Computed values

- tetragonal LiAc₂CuO₂Se₂ (space group P4̄m2, no. 115): DFT (r2SCAN) G-modulus 40 GPa, elastic modulus (E) 100 GPa
- RbLiHfS3 (space group Cmcm): DFT (r2SCAN) G-modulus 28 GPa, elastic modulus (E) 67 GPa
- hexagonal chromium arsenide (CrAs) (space group P6₃/mmc, no. 194): DFT (r2SCAN) G-modulus 68 GPa, elastic modulus (E) 166 GPa
- CsScSe2 (space group R3m): DFT (r2SCAN) G-modulus 25 GPa, elastic modulus (E) 62 GPa
- tetragonal Zr₂MoCN (space group P4/nmm, no. 129): DFT (r2SCAN) G-modulus 152 GPa, elastic modulus (E) 378 GPa
- cubic Ba₂MgH₆ (space group Fm3̄m, no. 225): r²SCAN+rVV10 G-modulus 30 GPa, elastic modulus (E) 70 GPa
- monoclinic IrSi₂ (space group C2/m, no. 12): DFT (PBEsol) G-modulus 64 GPa, elastic modulus (E) 174 GPa
- monoclinic Na₂Zr₉O₆N₆ (space group C2/m, no. 12): DFT (r2SCAN) G-modulus 74 GPa, elastic modulus (E) 185 GPa
- monoclinic TlHfO(AsO₄) (space group P2₁/c, no. 14): DFT (r2SCAN) G-modulus 42 GPa, elastic modulus (E) 104 GPa
- leiteite (zinc metaarsenite): DFT (r2SCAN) G-modulus 18 GPa, elastic modulus (E) 46 GPa
- cubic Zr₆ZnSb (space group Fm3̄m, no. 225): r²SCAN+rVV10 G-modulus 48 GPa, elastic modulus (E) 125 GPa
- rhombohedral CsRa₃TaO₆ (space group R3̄c, no. 167): DFT (r2SCAN) G-modulus 26 GPa, elastic modulus (E) 66 GPa